Compound & Space group & Functional & Result & lab value \\
\hline
monoclinic CoFeS$_4$ & P2$_1$/c, monoclinic & r²SCAN+rVV10 & mass density 4.99 g/cm³; E$_{hull}$ (compound itself excluded from the hull) 18 meV per atom; cohesive energy per atom 4.22 eV per atom; density of states at the Fermi energy 0.25 per eV per atom & - \\
KPd2H2 & P-3m1 & r²SCAN & mass density 6.62 g/cm³; E$_{hull}$ (compound itself excluded from the hull) 192 meV per atom; cohesive energy per atom 2.80 eV per atom; density of states at the Fermi energy 0.22 per eV per atom & - \\
orthorhombic La$_3$Re$_5$Si$_7$ & Pmm2, orthorhombic & r²SCAN & mass density 9.23 g/cm³; cohesive energy per atom 5.95 eV per atom; density of states at the Fermi energy 0.454 per eV per atom & - \\
hexagonal ScMnSi & P-62m, hexagonal & GGA-PBE & mass density 4.53 g/cm³; E$_{hull}$ (compound itself excluded from the hull) 9 meV per atom; cohesive energy per atom 4.81 eV per atom; density of states at the Fermi energy 0.53 per eV per atom & density 4.44 g/cm³ (Fe2P type, X-ray density, X-ray diffraction) \\